Formula	Symmetry	Method	Remark	Result
LaRhSi₂	R3̄m	r2SCAN	-	cell volume per atom 19.4 Å3/atom
TiNbMoP3	R3	PET-MAD-S 1.6 (machine-learned potential)	without LO-TO splitting	highest-frequency Γ mode without LO–TO splitting 371 cm^-1